| Crystal | System | Method | Remark | Thermodynamic threshold (T = 0 K) [eV] |
|---|---|---|---|---|
| gas-phase dissociative electron attachment e⁻ + Co(vtms)(CO)(NO) → Co(vtms)(NO)⁻ + CO | vtms: vinyltrimethylsilane | PBE0-D3(BJ)//ωB97X-D3(BJ) | not checked against measurements | 0.64 |